* CH<sub>3</sub>OH(a) → CH<sub>3</sub>O(a) + H(a) on the Rh(111) surface with a preadsorbed chlorine density of 6.0 atoms/nm², slab cell with a surface area of 1.01 nm²: r²SCAN+rVV10//rev-vdW-DF2 (remark: not checked against measurements; the slab's lower magnetic state isn't used) ΔE<sub>rxn</sub> (species adsorbed separately) 0.48 eV
* O6 Pb2 Ti1 Zr1 (#160), substitutional In impurity at the Pb site, Wyckoff 3a site, 9-fold coordinated by O, mean neighbour distance 2.77 Å: r²SCAN with HSE06 band edges (remark: the host's gap is unsure; this method missed its lab check) transition level (+/-) above E<sub>v</sub> 2.30 eV, transition level (+/-) below E<sub>c</sub> 1.58 eV
* gaseous SiF2(SH), name: difluoro(sulfanyl)silicon: ωB97M-V//ωB97X-D3(BJ) Si-centred 3s character of the orbital holding the additional electron in the structurally relaxed anion 32 %, Si-centred 3p character of the orbital holding the additional electron in the structurally relaxed anion 31 %, S-centred 3p character of the orbital holding the additional electron in the structurally relaxed anion 22 %, F-centred 2p character of the orbital holding the additional electron in the structurally relaxed anion 10 %, share of the attached electron's orbital in the relaxed anion not accounted for by the isolated atoms' occupied shells 5 %, root-mean-square (RMS) radius of the orbital occupied by the extra electron in the geometry-optimized anion 1.9 angstrom
* ordered Sc<sub>0.125</sub>Al<sub>0.875</sub>N (#8), substitutional Na impurity at the Sc site, ordered alloy: DD-RSH-CAM (remark: this charge state isn't settled) nearest-neighbour Na–N distance, charge state +4 2.28 angstrom, off-center distance of the Na dopant, charge state +4 1.29 angstrom, nearest-neighbour Na–N distance, charge state -1 2.14 angstrom, off-center distance of the Na dopant, charge state -1 0.06 angstrom, nearest-neighbour Na–N distance, charge state -2 2.15 angstrom, off-center distance of the Na dopant, charge state -2 0.05 angstrom